Simulation summary

The (110) facet of Sc3GaO [No. 63] (film 6.4 angstroms in thickness) was studied in GAM, where its work function equals 3.06 eV.
The (010) facet of PtNi5Al6 [No. 65] (film 18.5 angstroms in thickness) was studied in MGGAC, where its work function equals 4.90 eV.
The (001) surface of Sc5SbTe4 [I4/m] (8.7 Å film) was studied in DFT (r2SCAN), where its work function equals 3.24 eV.
Within hybrid DFT (HSE06), a (001) slab of Ti4CSb2 (≈14-Å-thick layer with the outermost Ti substituted by Hf, indices in the ordered crystal's lattice basis) is found to have a work function of 3.52 eV.
The (010) facet of La3Al4Ge2 [No. 12] (film 4.3 angstroms in thickness) was studied in rev-vdW-DF2, where its work function equals 3.15 eV.
Within hybrid DFT (HSE06), the (100) surface of BaMgAu2Zn [I-4m2] (8.7 Å film) is found to have a work function of 3.30 eV.
The (001) surface of CaIrInGa2Al [Pmma] (21.3 Å film) was studied in r2SCAN+SOC, where its work function equals 3.22 eV.
Within PBEsol+SOC, the (110) facet of trivanadium tetrasulfide [No. 12] (film 6.1 angstroms in thickness) (remark: not the ground state) is found to have a work function of 4.92 eV.
Within DFT (r2SCAN), the (0001) facet of VCo3 [No. 166] (film 13.9 angstroms in thickness) (remark: doubtful) is found to have a work function of 5.02 eV.
A (100) slab of Ca2Ir2In (≈10-Å-thick layer with the outermost Ca substituted by Y, indices in the ordered crystal's lattice basis) was studied in hybrid DFT (HSE06), where its work function equals 3.35 eV.
The (110) facet of LiNi2Si [No. 225] (film 5.8 angstroms in thickness) was studied in DFT (PBEsol), where its work function equals 4.07 eV.
The (110) facet of BaPdCuGa2 [No. 129] (film 6.5 angstroms in thickness) was studied in hybrid DFT (HSE06), where its work function equals 3.00 eV.
Within DFT (r2SCAN), a (110) slab of TiRh2Al3 (≈8-Å-thick layer with the outermost Al substituted by Cu, indices in the ordered crystal's lattice basis) is found to have a work function of 4.39 eV.
The (010) facet of YWO4 [No. 15] (film 5.5 angstroms in thickness) was studied in DFT (r2SCAN) (remark: doubtful: the cell's symmetry or starting geometry may have kept it from a lower structure), where its work function equals 3.32 eV.
The (010) surface of CaMn2Bi2 [P21/m] (8.1 Å film) was studied in DFT (PBEsol) (remark: not the ground state), where its work function equals 3.72 eV.
The (010) facet of Ni7Zn3 [No. 12] (film 7.2 angstroms in thickness) was studied in DFT (PBEsol), where its work function equals 4.85 eV.
Within DFT (r2SCAN), a (101) slab of TiHg (about 14 Å thick, with silver in place of the outermost mercury) (remark: doubtful) is found to have a work function of 4.15 eV.
The (10-10) facet of Co3AuSn2 [No. 164] (film 7.5 angstroms in thickness) was studied in r2SCAN+rVV10, where its work function equals 4.67 eV.
Within DFT (PBEsol), the (11-20) surface of HfZrAsP [R3m] (5.5 Å film) is found to have a work function of 4.13 eV.
Within MGGAC, the Co(Pd) defect in a sheet of palladium(IV) fluoride (1 out of 4) is found to have a work function of 9.99 eV.
Within DFT (PBEsol), a (100) slab of SrMg2PtGa (about 9 Å thick, with silicon in place of the outermost gallium) is found to have a work function of 3.48 eV.
A (001) slab of LaPd4Sn6 (≈10-Å-thick layer with the outermost Sn substituted by In, indices in the ordered crystal's lattice basis) was studied in DFT (r2SCAN), where its work function equals 4.37 eV.
A (10-10) film of MoPd5 (about 8 Å thick ({11-20} on the underlying hexagonal axes), with Pt for the outermost Pd) was studied in DFT (PBEsol), where its work function equals 5.38 eV.
Within r2SCAN+D3(BJ), the (010) facet of Y6Rh5Pd [No. 65] (film 21.5 angstroms in thickness) is found to have a work function of 3.51 eV.